Calculated properties

Task: estimate the HSE result for W2Ru (space group #164) (on the lattice of V2Ru).
Answer: N(E) within ~0.2 eV of EF 0.664 states/eV per atom

Task: estimate the PET-OMat-S (machine-learned potential) result for CrCu3 (space group #139).
Answer: atomic volume 12.6 A^3/atom

Task: estimate the rev-vdW-DF2 result for CdB2C8N8 (space group P-3m1).
Answer: formation energy from the elements 0.22 eV per atom

Q: What does DFT-LDA give for h-boron nitride (space group #194) (-3.6% uniaxial strain along [1-100], other dimensions held)?
A: The average electron effective mass is 0.51 m_0.

Q: What does TASK give for CaPb2Te3 (space group Immm) (remark: doubtful)?
A: The average electron effective mass is 0.18 m_0.

Task: estimate the DFT-LDA result for AsSe2 (space group #12) (at 8 GPa).
Answer: calculated bandgap 0.00 eV

Task: estimate the SOGGA11 result for Ca2RuPdZn (space group #44).
Answer: formation energy from the elements -0.24 eV per atom

Q: What does MACE-MPA-0 (machine-learned potential) give for Cu2InAlO4 (space group #10)?
A: The lowest optical phonon frequency at Γ (imaginary shown as negative) is 91.03 cm-1.